Relaxed structures from a DFT study of interstitial Cu at the Sb core of the 90° Shockley partial in GaSb (F-43m)

They can include metastable forms and reference structures, such as a clean host or a free molecule. Learned potentials proposed many of the starting structures, and made any amorphous part.

The defect in the dipole's cell (CuGa288Sb288, charge -2, net moment 1 μB), relaxed in r2SCAN:
577
Lattice="21.2393 -21.3152 0.0118 23.7565 21.3152 -0.032 0 0 17.3492" pbc="T T T"
Sb 22.123 -18.208 0.025
Ga 24.596 -17.308 0.018
Sb 24.487 -14.651 0.009
Sb 16.969 -14.645 0.013
Ga 19.478 -13.756 0.015
Sb 11.882 -11.122 0.019
Sb 19.442 -11.093 0.009
Ga 21.952 -10.208 0.004
Sb 21.986 -7.549 0.004
Ga 16.982 -6.654 -0.001
Ga 24.494 -6.654 -0.003
Ga 31.916 -6.706 -0.004
Ga 9.308 -6.628 0.014
Sb 9.219 -3.962 0.018
Sb 24.615 -3.995 -0.003
Ga 4.165 -3.103 0.021
Ga 19.656 -3.114 0
Sb 20.006 -0.467 0
Sb 41.381 -0.476 -0.003
Ga 22.523 0.448 -0.01
Sb 22.841 3.097 -0.01
Sb 38.342 3.064 0.003
Sb 15.508 3.234 -0.006
Ga 33.077 3.899 -0.001
Ga 25.366 4.004 -0.017
Ga 40.841 4.01 -0.003
Ga 17.985 4.054 -0.007
Sb 33.091 6.595 -0.018
Sb 18.06 6.686 -0.012
Sb 25.492 6.663 -0.013
Ga 28.014 7.549 -0.016
Ga 35.631 7.489 -0.005
Ga 20.544 7.563 -0.013
Sb 20.574 10.208 -0.015
Sb 28.059 10.213 -0.014
Ga 15.617 11.027 -0.016
Ga 23.062 11.104 -0.016
Ga 30.577 11.1 -0.012
Sb 15.599 13.652 -0.005
Sb 23.034 13.756 -0.018
Sb 30.557 13.768 -0.016
Ga 25.523 14.654 -0.014
Sb 25.429 17.31 -0.015
Ga 20.414 18.172 -0.02
Ga 34.452 -3.31 0.07
Sb 3.818 -0.446 0.114
Ga 8.609 0.43 0.077
Ga 1.29 0.456 0.06
Ga 14.936 0.675 0.342
Sb 34.944 -0.722 0.388
Ga 12.653 0.665 1.343
Sb 37.487 -0.679 1.846
Sb 13.229 -3.87 2.001
Sb 11.87 3.156 2.021
Sb 30.622 -11.089 2.137
Ga 13.174 -6.56 2.093
Ga 37.99 -3.272 2.102
Ga 15.855 -3.054 2.14
Sb 31.08 -0.478 2.124
Ga 26.281 0.456 2.121
Ga 42.561 0.484 2.141
Sb 26.615 3.106 2.141
Ga 29.179 3.973 2.13
Ga 7.032 4.059 2.122
Ga 14.28 4.15 2.127
Sb 29.28 6.648 2.141
Ga 9.414 7.6 2.092
Sb 19.298 13.726 2.147
Ga 21.772 14.626 2.149
Sb 21.675 17.277 2.142
Ga 24.138 18.191 2.148
Sb 18.377 -18.192 2.199
Ga 20.872 -17.299 2.194
Sb 20.747 -14.645 2.183
Sb 28.189 -14.617 2.151
Ga 15.643 -13.818 2.184
Ga 23.241 -13.756 2.175
Sb 15.645 -11.125 2.172
Sb 23.201 -11.1 2.17
Ga 33.117 -10.263 2.153
Ga 10.623 -10.18 2.187
Ga 18.169 -10.22 2.18
Ga 25.691 -10.196 2.168
Sb 33.103 -7.638 2.162
Sb 10.637 -7.479 2.177
Sb 18.21 -7.545 2.185
Sb 25.721 -7.545 2.165
Ga 35.605 -6.868 2.195
Ga 20.739 -6.664 2.175
Ga 28.216 -6.657 2.152
Sb 35.58 -4.264 2.233
Sb 5.468 -3.971 2.197
Sb 20.868 -4 2.182
Sb 28.318 -4.002 2.155
Ga 23.398 -3.097 2.168
Ga 30.82 -3.134 2.163
Ga 7.974 -3.024 2.232
Sb 16.403 -0.437 2.237
Sb 23.723 -0.447 2.163
Ga 18.893 0.441 2.195
Sb 34.251 2.997 2.221
Sb 4.599 3.101 2.175
Sb 19.139 3.097 2.163
Ga 36.92 3.782 2.185
Ga 21.635 3.997 2.162
Sb 36.882 6.516 2.166
Sb 21.757 6.654 2.156
Sb 14.347 6.759 2.157
Ga 31.823 7.519 2.154
Ga 16.845 7.557 2.158
Ga 24.257 7.557 2.156
Sb 16.856 10.185 2.159
Sb 24.304 10.215 2.156
Sb 31.859 10.208 2.151
Ga 19.332 11.083 2.154
Ga 26.809 11.113 2.155
Sb 26.793 13.775 2.157
Ga 29.301 14.679 2.16
Sb 23.816 20.853 2.166
Ga 33.557 0.407 2.299
Ga 5.115 0.46 2.264
Sb 7.7 -0.358 2.42
Sb 12.667 -0.385 3.87
Ga 12.082 -2.981 4.224
Cu 36.892 -0.285 4.225
Ga 10.67 4.114 4.22
Sb 10.655 6.741 4.243
Sb 24.484 -14.651 4.344
Ga 26.961 -13.753 4.334
Sb 19.444 -11.107 4.343
Sb 26.915 -11.104 4.332
Ga 14.384 -10.18 4.33
Ga 21.953 -10.216 4.339
Ga 29.396 -10.218 4.313
Sb 21.992 -7.558 4.337
Sb 29.4 -7.58 4.324
Sb 14.407 -7.482 4.302
Ga 24.496 -6.651 4.332
Ga 31.89 -6.747 4.33
Sb 31.923 -4.117 4.339
Sb 39.218 -4.059 4.312
Sb 24.623 -3.996 4.331
Ga 19.614 -3.095 4.344
Ga 27.133 -3.092 4.328
Sb 41.474 -0.503 4.333
Sb 27.428 -0.442 4.321
Ga 1.268 0.457 4.348
Ga 29.946 0.465 4.317
Sb 15.429 3.098 4.27
Sb 22.854 3.099 4.326
Sb 30.39 3.099 4.33
Sb 8.206 3.229 4.325
Ga 17.916 3.979 4.325
Ga 25.381 4.003 4.317
Ga 40.828 4.002 4.337
Sb 18.033 6.632 4.326
Sb 33.06 6.621 4.343
Sb 25.507 6.667 4.318
Ga 20.521 7.53 4.324
Ga 35.613 7.475 4.33
Ga 13.127 7.609 4.324
Ga 28.032 7.559 4.314
Sb 13.121 10.229 4.323
Sb 20.559 10.183 4.321
Sb 28.085 10.232 4.317
Ga 15.628 11.031 4.336
Ga 23.047 11.087 4.324
Ga 30.609 11.14 4.321
Sb 23.016 13.742 4.323
Sb 30.623 13.829 4.32
Ga 18.061 14.61 4.314
Ga 25.505 14.638 4.322
Sb 25.399 17.294 4.321
Ga 20.436 18.142 4.323
Sb 22.13 -18.205 4.361
Ga 24.605 -17.302 4.356
Sb 16.962 -14.658 4.352
Ga 19.475 -13.767 4.352
Sb 11.877 -11.133 4.351
Ga 16.951 -6.621 4.351
Ga 9.392 -6.51 4.354
Sb 17.041 -3.947 4.36
Sb 9.421 -3.799 4.359
Ga 34.397 -3.309 4.389
Ga 4.126 -3.118 4.352
Sb 3.777 -0.458 4.357
Sb 19.966 -0.447 4.418
Ga 15.15 0.425 4.387
Ga 22.51 0.448 4.355
Sb 38.331 3.023 4.37
Ga 32.984 3.943 4.376
Sb 15.613 13.651 4.353
Sb 34.494 -0.693 4.467
Ga 39.057 0.439 4.581
Ga 8.807 0.665 4.692
Ga 11.084 0.656 5.696
Sb 11.819 3.147 6.368
Ga 9.426 7.583 6.432
Sb 18.368 -18.216 6.535
Ga 20.86 -17.311 6.531
Sb 20.743 -14.653 6.522
Sb 28.188 -14.609 6.517
Ga 15.632 -13.823 6.515
Ga 23.238 -13.762 6.516
Sb 15.641 -11.131 6.494
Sb 23.197 -11.104 6.51
Sb 30.631 -11.096 6.474
Ga 10.62 -10.187 6.518
Ga 18.166 -10.233 6.508
Ga 25.687 -10.198 6.498
Ga 33.116 -10.236 6.499
Sb 18.215 -7.563 6.5
Sb 33.112 -7.613 6.501
Sb 10.634 -7.487 6.519
Sb 25.716 -7.545 6.502
Ga 35.606 -6.805 6.524
Ga 20.741 -6.675 6.502
Ga 28.211 -6.653 6.495
Ga 13.167 -6.566 6.49
Sb 35.61 -4.196 6.546
Sb 5.44 -4.007 6.508
Sb 20.869 -4.015 6.496
Sb 28.312 -4.001 6.504
Sb 13.216 -3.873 6.479
Ga 38.039 -3.21 6.518
Ga 7.933 -3.054 6.505
Ga 23.397 -3.109 6.496
Ga 30.811 -3.12 6.508
Sb 23.724 -0.459 6.503
Sb 31.077 -0.47 6.513
Ga 26.228 0.471 6.485
Ga 42.6 0.456 6.534
Sb 34.233 2.973 6.534
Sb 4.597 3.114 6.514
Sb 19.115 3.084 6.499
Sb 26.594 3.116 6.497
Ga 36.885 3.795 6.524
Ga 14.303 4.01 6.456
Ga 21.626 3.981 6.492
Ga 29.144 4.006 6.5
Ga 7.041 4.071 6.52
Sb 36.868 6.522 6.499
Sb 21.752 6.642 6.491
Sb 14.329 6.659 6.473
Sb 29.265 6.67 6.495
Ga 16.817 7.525 6.494
Ga 24.257 7.541 6.489
Ga 31.806 7.539 6.511
Sb 16.845 10.164 6.507
Sb 24.3 10.201 6.489
Sb 31.851 10.221 6.499
Ga 19.324 11.071 6.487
Ga 26.806 11.093 6.488
Sb 19.295 13.718 6.485
Sb 26.78 13.754 6.487
Ga 21.771 14.626 6.496
Ga 29.285 14.649 6.484
Sb 21.678 17.279 6.503
Ga 24.145 18.197 6.496
Sb 23.884 20.865 6.52
Ga 15.807 -3.013 6.553
Sb 7.352 -0.437 6.609
Ga 18.661 0.443 6.58
Ga 4.875 0.452 6.561
Sb 37.561 -0.627 6.664
Sb 16.06 -0.352 6.737
Ga 33.616 0.342 6.701
Sb 11.079 -0.415 8.2
Ga 11.715 -3.01 8.549
Ga 29.41 -10.199 8.642
Sb 14.44 -7.535 8.636
Ga 29.872 0.46 8.642
Ga 10.684 4.093 8.555
Sb 10.646 6.72 8.6
Ga 13.129 7.568 8.636
Sb 13.123 10.194 8.638
Sb 22.129 -18.21 8.701
Ga 24.599 -17.307 8.692
Sb 16.953 -14.663 8.685
Sb 24.49 -14.651 8.683
Ga 19.464 -13.766 8.687
Ga 26.954 -13.713 8.673
Sb 11.872 -11.13 8.688
Sb 19.433 -11.103 8.682
Sb 26.92 -11.073 8.668
Ga 14.392 -10.217 8.665
Ga 21.944 -10.215 8.677
Sb 21.976 -7.556 8.678
Sb 29.426 -7.558 8.656
Ga 16.976 -6.66 8.672
Ga 24.483 -6.659 8.672
Ga 31.917 -6.699 8.666
Ga 9.306 -6.629 8.688
Sb 31.979 -4.061 8.67
Sb 39.223 -4.116 8.689
Sb 9.219 -3.962 8.692
Sb 17.099 -3.997 8.666
Sb 24.597 -4.002 8.674
Ga 34.462 -3.222 8.713
Ga 4.165 -3.107 8.695
Ga 19.65 -3.118 8.671
Ga 27.103 -3.097 8.666
Sb 19.999 -0.47 8.671
Sb 41.378 -0.484 8.666
Sb 27.366 -0.444 8.674
Ga 22.513 0.449 8.659
Ga 38.873 0.403 8.735
Ga 1.302 0.454 8.747
Sb 38.308 3.023 8.678
Sb 8.268 3.109 8.657
Sb 22.84 3.097 8.667
Sb 30.38 3.089 8.669
Sb 15.511 3.233 8.668
Ga 32.989 3.917 8.701
Ga 25.365 4.002 8.671
Ga 40.807 3.99 8.665
Ga 17.99 4.051 8.667
Sb 33.057 6.605 8.683
Sb 18.064 6.683 8.665
Sb 25.493 6.661 8.666
Ga 28.015 7.547 8.672
Ga 35.603 7.479 8.665
Ga 20.547 7.564 8.659
Sb 20.574 10.21 8.659
Sb 28.059 10.211 8.666
Ga 15.612 11.049 8.673
Ga 23.064 11.1 8.66
Ga 30.578 11.094 8.674
Sb 15.587 13.679 8.694
Sb 23.034 13.752 8.662
Sb 30.557 13.764 8.663
Ga 18.06 14.569 8.665
Ga 25.524 14.65 8.659
Sb 25.429 17.305 8.66
Ga 20.411 18.169 8.665
Sb 34.909 -0.631 8.803
Sb 3.826 -0.448 8.792
Ga 8.609 0.429 8.751
Ga 14.941 0.675 9.013
Ga 12.656 0.664 10.014
Sb 13.228 -3.87 10.674
Sb 11.872 3.156 10.695
Sb 28.193 -14.615 10.824
Ga 23.237 -13.76 10.846
Sb 15.643 -11.126 10.844
Sb 23.197 -11.104 10.842
Sb 30.632 -11.083 10.807
Ga 33.133 -10.262 10.818
Ga 25.687 -10.2 10.84
Sb 33.127 -7.638 10.817
Sb 10.636 -7.479 10.849
Sb 25.715 -7.55 10.837
Ga 20.733 -6.667 10.85
Ga 28.21 -6.663 10.824
Ga 13.172 -6.561 10.765
Sb 28.308 -4.011 10.824
Ga 15.855 -3.054 10.813
Ga 23.381 -3.1 10.844
Ga 30.803 -3.127 10.828
Ga 38.032 -3.133 10.837
Sb 31.074 -0.477 10.774
Sb 37.516 -0.55 10.778
Ga 26.183 0.468 10.845
Ga 42.551 0.453 10.832
Sb 19.14 3.093 10.838
Sb 26.598 3.109 10.843
Ga 36.907 3.812 10.846
Ga 21.634 3.995 10.839
Ga 7.034 4.061 10.796
Ga 14.282 4.15 10.8
Sb 36.874 6.533 10.829
Sb 21.758 6.651 10.83
Sb 29.273 6.654 10.844
Sb 14.348 6.76 10.83
Ga 9.419 7.605 10.764
Ga 16.845 7.558 10.833
Ga 24.257 7.556 10.835
Sb 16.857 10.188 10.836
Sb 24.305 10.215 10.833
Sb 31.859 10.2 10.844
Ga 19.335 11.077 10.834
Ga 26.809 11.115 10.834
Sb 19.303 13.718 10.836
Sb 26.793 13.777 10.833
Ga 21.772 14.632 10.828
Ga 29.301 14.68 10.837
Sb 21.674 17.282 10.827
Ga 24.139 18.19 10.824
Sb 23.814 20.849 10.839
Sb 18.372 -18.212 10.856
Ga 20.86 -17.305 10.86
Sb 20.743 -14.65 10.851
Ga 15.639 -13.818 10.856
Ga 10.619 -10.181 10.86
Ga 18.165 -10.221 10.854
Sb 18.205 -7.547 10.859
Ga 35.598 -6.754 10.881
Sb 35.595 -4.127 10.912
Sb 5.469 -3.97 10.872
Sb 20.855 -4.004 10.858
Ga 7.975 -3.024 10.907
Sb 16.403 -0.438 10.912
Sb 23.659 -0.446 10.863
Ga 33.645 0.32 10.948
Ga 18.893 0.437 10.871
Ga 5.117 0.461 10.942
Sb 34.268 2.958 10.865
Sb 4.601 3.101 10.85
Ga 29.166 3.984 10.856
Ga 31.823 7.507 10.867
Sb 7.701 -0.358 11.096
Sb 12.667 -0.384 12.543
Ga 12.082 -2.981 12.898
Ga 38.843 0.414 12.854
Sb 15.427 3.098 12.945
Ga 10.671 4.115 12.894
Sb 10.656 6.744 12.917
Sb 22.122 -18.208 13.03
Ga 24.598 -17.307 13.027
Sb 16.971 -14.661 13.018
Sb 24.479 -14.656 13.016
Ga 19.477 -13.766 13.019
Ga 26.956 -13.762 13.007
Sb 11.877 -11.124 13.022
Sb 19.445 -11.105 13.015
Sb 26.908 -11.117 13.003
Ga 14.388 -10.174 13.001
Ga 21.953 -10.218 13.011
Ga 29.39 -10.24 12.983
Sb 21.989 -7.559 13.01
Sb 29.387 -7.609 12.991
Sb 14.407 -7.478 12.975
Ga 31.885 -6.819 12.982
Ga 24.492 -6.656 13.004
Ga 16.952 -6.618 13.026
Ga 9.394 -6.511 13.029
Sb 31.894 -4.206 12.973
Sb 39.229 -4.062 13.001
Sb 24.611 -4.002 13.002
Sb 17.039 -3.945 13.037
Sb 9.421 -3.799 13.034
Ga 4.127 -3.114 13.027
Ga 19.611 -3.095 13.024
Ga 27.116 -3.102 12.991
Sb 3.773 -0.455 13.033
Sb 27.4 -0.452 12.993
Sb 41.374 -0.467 12.992
Ga 29.921 0.407 12.957
Ga 1.259 0.455 13.024
Sb 30.426 3.046 13.018
Sb 22.846 3.101 13.011
Sb 38.333 3.053 12.996
Sb 8.207 3.23 13
Ga 17.915 3.974 12.999
Ga 25.37 4.011 13.008
Ga 40.83 3.993 12.988
Sb 18.033 6.626 12.997
Sb 33.087 6.56 13.041
Sb 25.503 6.674 13.002
Ga 20.521 7.523 12.999
Ga 35.62 7.487 12.998
Ga 13.128 7.61 12.998
Ga 28.025 7.571 13.002
Sb 13.122 10.231 12.997
Sb 20.564 10.173 12.996
Sb 28.083 10.242 13
Ga 15.622 11.049 13.003
Ga 23.047 11.09 12.999
Ga 30.609 11.146 13.002
Sb 15.606 13.675 13.012
Sb 23.019 13.745 12.997
Sb 30.623 13.833 12.998
Ga 18.061 14.61 12.999
Ga 25.507 14.642 12.997
Sb 25.402 17.298 12.996
Ga 20.432 18.191 12.994
Ga 34.33 -3.289 13.084
Sb 19.948 -0.446 13.108
Ga 15.149 0.425 13.063
Ga 22.483 0.453 13.058
Ga 33.063 3.848 13.059
Ga 8.807 0.666 13.367
Sb 33.885 -0.69 13.462
Ga 11.084 0.656 14.371
Sb 31.273 -0.63 14.967
Sb 11.818 3.148 15.043
Sb 30.633 -11.095 15.149
Ga 30.769 -3.215 15.121
Ga 37.982 -3.155 15.149
Sb 37.771 -0.484 15.068
Ga 14.302 4.012 15.132
Sb 14.326 6.662 15.149
Ga 9.427 7.584 15.107
Sb 19.307 13.702 15.15
Sb 18.363 -18.212 15.201
Ga 20.855 -17.312 15.201
Sb 20.74 -14.654 15.194
Sb 28.187 -14.608 15.191
Ga 15.696 -13.759 15.182
Ga 23.234 -13.767 15.189
Sb 15.671 -11.085 15.167
Sb 23.192 -11.11 15.184
Ga 10.624 -10.187 15.194
Ga 18.191 -10.206 15.181
Ga 25.681 -10.211 15.171
Ga 33.12 -10.235 15.176
Sb 25.705 -7.561 15.174
Sb 33.115 -7.612 15.177
Sb 10.636 -7.487 15.196
Sb 18.228 -7.543 15.175
Ga 35.611 -6.797 15.191
Ga 20.752 -6.663 15.177
Ga 28.2 -6.687 15.162
Ga 13.169 -6.565 15.166
Sb 35.583 -4.175 15.212
Sb 5.44 -4.001 15.183
Sb 20.877 -4.006 15.174
Sb 28.277 -4.043 15.162
Sb 13.216 -3.872 15.155
Ga 7.934 -3.053 15.181
Ga 23.405 -3.103 15.173
Ga 15.806 -3.013 15.23
Sb 23.736 -0.455 15.187
Ga 4.874 0.454 15.236
Ga 26.246 0.469 15.167
Ga 42.56 0.454 15.17
Sb 34.516 3.025 15.231
Sb 4.594 3.115 15.188
Sb 19.109 3.083 15.177
Sb 26.61 3.115 15.17
Ga 21.617 3.983 15.172
Ga 29.17 3.995 15.155
Ga 37.034 3.964 15.175
Ga 7.039 4.072 15.194
Sb 21.748 6.642 15.17
Sb 36.944 6.636 15.168
Sb 29.275 6.663 15.167
Ga 16.816 7.522 15.161
Ga 24.249 7.547 15.167
Ga 31.819 7.529 15.176
Sb 16.846 10.159 15.165
Sb 24.299 10.206 15.166
Sb 31.858 10.214 15.17
Ga 19.328 11.058 15.159
Ga 26.802 11.102 15.165
Sb 26.78 13.761 15.163
Ga 21.772 14.637 15.166
Ga 29.284 14.657 15.158
Sb 21.68 17.293 15.164
Ga 24.147 18.203 15.17
Sb 23.856 20.868 15.187
Sb 7.351 -0.435 15.284
Ga 18.651 0.444 15.266
Sb 16.052 -0.351 15.417
Ga 35.292 0.442 15.37
Sb 11.078 -0.414 16.875
Ga 11.715 -3.009 17.225
Ga 30.097 0.438 17.214
Ga 10.682 4.093 17.23
Ga 26.952 -13.715 17.349
Sb 26.918 -11.075 17.343
Ga 14.402 -10.208 17.342
Ga 29.408 -10.203 17.318
Sb 29.424 -7.562 17.332
Sb 14.444 -7.528 17.312
Sb 31.949 -4.066 17.329
Sb 39.223 -4.111 17.29
Sb 17.104 -3.993 17.342
Ga 27.128 -3.094 17.333
Sb 27.515 -0.451 17.279
Ga 38.893 0.446 17.251
Sb 8.266 3.109 17.332
Sb 30.461 3.085 17.297
Sb 10.644 6.72 17.276
Ga 13.126 7.57 17.314
Sb 13.119 10.198 17.321
Ga 18.063 14.567 17.309
